Compound & Space group & Case & Method & Remark & Result \\
\hline
ordered Hf$_{0.5}$Zr$_{0.5}$O$_2$ & P$\bar{1}$, No. 2 & point defect Sb$_\text{Zr}$, ordered structure, atoms exchanged with the bulk elements & r2SCAN with HSE06 band edges & not checked against measurements & midgap formation energy 7.38 eV; thermodynamically stable charge state at E$_F$ = E$_{VBM}$ + E$_g$/2 1 e \\
AlMe3 adsorbed on fluorinated wurtzite ZnO(10-10), with 11.9 F per nm² & - & non-dissociative adsorption, θ = 0.75 nm⁻² & r2SCAN+rVV10 & the surface is metastable, as it has a lower form; a bond of the surface opens & slab deformation energy 1.75 eV; adsorbate distortion energy 1.57 eV; ΔE$_{int}$ of the deformed adsorbate and slab -4.96 eV; nonlocal vdW term of the adsorption energy -0.24 eV \\
the reaction CO* → C* + O* on Ru(0001) precovered with 9.8 CO per nm² & - & 1.02 nm² cell & harmonic transition-state theory on RPBE//rev-vdW-DF2 & - & log10 of the forward rate constant in s⁻¹ at 200 °C -16.3; log10 of the forward rate constant in s⁻¹ at 300 °C -11.3; log10 of the forward rate constant in s⁻¹ at 400 °C -7.8; log10 of the reverse reaction rate per site in s⁻¹ at unit coverages and 300 °C -3.3; common logarithm of the reaction probability per surface collision from the gas phase at 300 °C, layer blocking not included -19.6 \\
gaseous Zr(NH2) & - & name: amidozirconium & ωB97M-V//ωB97X-D3(BJ) & a ground state's spin is unsure & Zr 5s character of the orbital vacated on vertical ionization 85 %; Zr 4d character of the orbital vacated on vertical ionization 11 %; root-mean-square radius of the orbital emptied on vertical ionisation 2.1 Å \\
sinoite (Si$_2$N$_2$O) & - & H$_\text{i}$–Al$_\text{Si}$ pair, charge +1, spin 1/2, about C1 symmetry, nucleus: H with 1 N at 1.03 Å, part of the defect, 3.11 Å from the atom with the most spin & PBEsol on HSE06 geometries & - & A$_{iso}$(¹H) -0.19 MHz; ¹H dipolar hyperfine coupling T (A∥ = a$_{iso}$ + 2T) 0.98 MHz; Voronoi spin population of the atom 0.000 electrons \\
baddeleyite-type HfO$_2$ & - & point defect Cu$_\text{i}$, spin magnetic moments of 1 and 0 μB in charge states +2 and +1, respectively & HSE & the host also self-traps holes; such energies were too low in their lab check & vertical emission energy for recombination of a valence band hole with the defect in charge state +1 0.53 eV; vertical absorption energy for exciting a valence band electron to the defect at charge +2 3.91 eV \\
gas-phase dissociative electron attachment e⁻ + MoCpF → MoCp⁻ + F & - & - & CCSD(T)//ωB97X-D3(BJ) & not checked against measurements; some of this molecule's thresholds have a large triples correction & 0 K thermochemical limit for the reaction 5.46 eV \\
Ca and Ta co-doped wurtzite GaN (33.3% and 16.7% of cation sites, respectively) & - & σ = 0, single SQS configuration, Ga$_{24}$Ca$_{16}$Ta$_8$N$_{48}$ & r2SCAN+rVV10 & not checked against measurements & open-circuit LA velocity along c, v$_L$^D 4.38 km s⁻¹ \\
the aqueous conversion of [Ti(H3SiO4)(OH)3(H2O)2] (octahedral, singlet, ligand bound by 1 O, protonated at O ×3) to [Ti(H3SiO4)(OH)3(H2O)] (trigonal bipyramidal, singlet, ligand bound by 1 O, protonated at O ×3) & - & balanced by liquid water; ligand, in any protonation state: silicate & ωB97M-V/SMD//B3LYP-D4 with 12 explicit outer waters and a learned potential's vibrations & not checked against measurements; unsure by about 10 kJ/mol & standard ΔG at 25 °C 2.0 kJ/mol \\
Al1 N1 & P6$_3$mc, No. 186 & Y_Al at the inversion domain boundary with the IDB* structure on the (10$\bar{1}$0) plane, charge state 0 & r²SCAN & - & yttrium Bader net charge at the nearest site to the fault plane 1.98 e; nearest-neighbour distance of Y at the site closest to the fault plane 2.143 Å; Bader charge of Y far from the fault 1.97 e; distance between Y and its closest neighboring atom, far from the fault 2.152 Å; ΔV$_{rel}$ at a site remote from the fault plane 12.8 Å³ \\
amorphous In-Ga-Zn oxide (In:Ga:Zn = 2:2:1) & - & O atom (bonded to 1 In and 2 Ga; 3.37 Å from the defect) at interstitial H (charge +1; as a hydroxyl; nearest metals In at 2.6 Å, In at 2.8 Å, In at 2.9 Å, In at 3.0 Å and Ga at 3.1 Å) & LAK on r2SCAN geometries & such values missed their lab check; a learned potential made the glass & ¹⁷O quadrupolar coupling constant C_Q 4.79 MHz \\
Ga1 N1 & - & point defect B$_\text{Ga}$, charge 0, atom: N with 1 B at 1.66 Å and 3 Ga at 2.00 Å, 1.7 Å from the defect & r2SCAN ΔSCF & such values missed their lab check & ΔE$_B$(N 1s) relative to the perfect crystal 0.19 eV; initial-state term of ΔE$_B$(N 1s) (defective minus perfect crystal) 0.22 eV; screening contribution to the N 1s binding-energy shift with respect to the pristine crystal -0.03 eV \\
amorphous InGaZnO4 & - & In atom (neighbours O at 2.05, 2.06, 2.13 and 2.39 Å; H at 1.91 Å; nearest metal Zn at 3.17 Å; 1.86 Å from the defect) at an O vacancy holding one H (charge +1; as H on metal; the missing O was bonded to 3 In and 1 Ga; nearest metals In at 1.9 Å, In at 2.1 Å, Ga at 2.4 Å, In at 2.4 Å and Ga at 3.3 Å) & LAK ΔSCF on r2SCAN geometries & not checked against measurements; a learned potential made the glass; includes a lasting rearrangement of the glass; without the cell's charged background, about 0.2 eV higher per unit of positive charge & In 3d BE shift vs. mean In BE of the defect-free film 0.27 eV \\
gas-phase dissociative ionization e⁻ + HfF2(NMe2)2 → HfF2(NMe2)⁺ + NMe2 + 2 e⁻ & - & - & PBE0-D3(BJ)//ωB97X-D3(BJ) & not checked against measurements & 0 K thermochemical limit for the reaction 10.71 eV \\
TiN(100) (clean surface) & - & surface Ti atom (bonded to 5 N, and to Cl of the adsorbate; 0.1 Å below the adsorbate-free surface's top heavy atom; one of 3 alike) beside reacted SiHCl3 (split into Cl2HSi (on Ti) and Cl (on Ti)), adsorbate coverage of 0.86 per nm² & r2SCAN ΔSCF on r2SCAN+rVV10 geometries & its lab check passed, but had no case like this; its calibration, in a metal, may not carry over; other products may be lower & Fermi-referenced Ti 2p3/2 XPS binding energy calibrated to a single measured peak 454.97 eV \\
gas-phase DEA reaction CuCl(CO) + e⁻ → Cu(CO) + Cl⁻ & - & - & r2SCAN-D4//ωB97X-D3(BJ) & not checked against measurements & 0 K thermochemical limit for the reaction 1.51 eV \\
bare W(110) & - & reaction MoOCl4 → MoOCl3* + Cl* at a full inhibitor layer of ethanol (bound by EtOH → C2H5O* + ½ H2; 6.7 per nm²), 1.48 nm² cell, gas at 10 Pa & transition-state theory on optB88-vdW//r2SCAN+rVV10 & not checked against measurements; each molecule is taken to wait as the bound ion; from a constrained structure, not a true saddle; the adsorbed precursor is ionized, so this holds only at about one per cell; the top may be a constrained point on the way into the layer; with estimated vibrations & log k (base 10, k in s⁻¹) for the surface reaction from the adsorbed state at 400 °C -3.3 \\
gas-phase dissociative ionization e⁻ + Sn(CH2SiMe3)Cl3 → Sn(CH2SiMe3)Cl2⁺ + Cl + 2 e⁻ & - & - & PBE0-D3(BJ)//ωB97X-D3(BJ) & not checked against measurements & 0 K thermochemical limit for the reaction 11.00 eV \\
the reaction Mo(NH2)(Cp)* → Mo(NH2)* + (Cp)* on Mo/N-terminated β-Mo2N(001) & - & - & r2SCAN+rVV10//rev-vdW-DF2 & the same calculation in rev-vdW-DF2 missed its lab check; DFT didn't follow the whole path & energy barrier for the surface reaction from the adsorbed initial state 1.57 eV \\
molybdenum growth reaction MoF$_5$(gas) + 5/3 SiH$_3$CH$_3$(gas) → Mo(solid) + 5/3 SiF$_3$CH$_3$(gas) + 5/2 H$_2$(gas) & - & - & ωB97M-V with measured sublimation enthalpies & this method missed its lab check & reaction enthalpy at 298 K -7.78 eV \\
WCl$_6$/a-SiO$_2$ with 4.1 surface OH groups per nm² & - & non-dissociative adsorption, θ = 0.69 nm⁻² & r2SCAN+rVV10 & this method missed its lab check; one small patch, and a learned potential made the glass; the surface is metastable, as it has a lower form & adsorbate binding energy E$_b$ (more negative = stronger binding) -0.79 eV \\
cubic Y2O3 & Ia-3 & interstitial O next to interstitial O, charge 0 & r²SCAN & - & Bader partial charge q on one oxygen atom lying 4.2 Å from the defect center -1.45 e; Bader partial charge q on one oxygen atom lying 4.3 Å from the defect center -1.46 e \\
gaseous PtH(SiH3)(PF3)3 & - & - & ωB97X-D3(BJ) & - & molecular dipole moment 0.55 D \\
gas-phase ion-pair formation e⁻ + PH2Et → PHEt⁺ (rearranged) + H⁻ + e⁻ & - & - & PBE0-D3(BJ)//ωB97X-D3(BJ) & not checked against measurements & 0 K thermochemical limit for the reaction 10.65 eV \\
the aqueous cleavage of the Si-Si bond of SiHF2-SiH3 (a cluster model of silicon) by HF & - & 3 further explicit waters, etchant at 1 mol/L, associative path & PBE0-D3(BJ)/SMD//B3LYP-D4 & this method missed its lab check; the change with temperature is unreliable & log10 of the pseudo-first-order Eyring rate constant per bond in s⁻¹ at 80 °C and 1 mol/L etchant 0.1 \\
Mg1 O1 & - & point defect Rh$_\text{Mg}$, charge state +1, free-carrier scattering neglected & PBEsol (partly with r2SCAN force constants) + T-matrix and Boltzmann transport & the same calculation in r2SCAN missed its lab check on dopants that give free carriers; the defect's scattering is probably a little low & n$_{defect}$ for a 10% reduction in κ$_L$ at 300 K 3.1e+19 per cm³; n$_{defect}$ for a 50% reduction in κ$_L$ at 300 K 4.8e+20 per cm³ \\
anatase TiO2 with 1 Sb for Ti and 1 N for O in 8 formula units & - & lowest arrangement found, stress-free, space group Cm, the ideal anatase cell's axes a ≤ b & r2SCAN+rVV10 & this method missed its lab check & soft TO mode frequency for E ∥ a 258 1/cm; soft TO mode frequency for E ∥ b 259 1/cm; soft-mode frequency (E ∥ c) 323 1/cm; soft-mode fraction of the ionic dielectric constant along a 0.49; soft-mode dielectric strength normalised to the sum over all polar phonons (E ∥ b) 0.46; relative contribution of the soft mode to the lattice dielectric constant along c 0.24 \\
amorphous In-Ga-Zn-O (In:Ga:Zn = 4:2:3) & - & Zn atom (bonded to 4 O at 1.92 to 2.11 Å), pristine structure from quench run 4 & LAK on r2SCAN geometries & such values missed their lab check; a learned potential made the glass & C_Q(⁶⁷Zn) -25.3 MHz \\
the gas-phase reaction NH3 + cyclo[NHSiH2NHSiH2] → NH2SiH2NHSiH2NH2 & - & second reactant: a molecular model of a silazane ring of two Si; surface modeled: silicon nitride & transition-state theory with Eckart tunneling on ωB97M-V//ωB97X-D3(BJ) & not checked against measurements; a structure keeps a stray imaginary mode & decadic logarithm of the reaction rate constant in cm³ per molecule per second at 100 °C in the high-pressure limit -22.6; decadic logarithm of the reaction rate constant in cm³ per molecule per second at 200 °C in the high-pressure limit -20.7; decadic logarithm of the reaction rate constant in cm³ per molecule per second at 300 °C in the high-pressure limit -19.4; decadic logarithm of the reaction rate constant in cm³ per molecule per second at 400 °C in the high-pressure limit -18.4 \\
gas-phase electron-impact dissociative ionization CF$_3$NO + e⁻ → NO⁺ + CF$_3$ + 2e⁻ & - & parent molecule: trifluoronitrosomethane & ωB97M-V//ωB97X-D3(BJ) & - & 0 K thermochemical limit for the reaction 11.09 eV \\
Zr & P6$_3$/mmc, No. 194 & point defect Co$_\text{i}$ & RPBE on r2SCAN geometries & not checked against measurements & solution energy of Co relative to bulk Co 0.69 eV \\
fragmentation of surface-bound Ta((CH$_3$)$_3$CN) into adsorbed atomic tantalum and adsorbed (CH$_3$)$_3$CN on the aluminum-terminated Al$_3$Ta(110) facet & - & - & rev-vdW-DF2 & this method missed its lab check; the saddle has no imaginary mode on a rigid slab; a much lower path may exist; an earlier saddle may be higher & energy barrier for the surface reaction from the adsorbed initial state 1.62 eV \\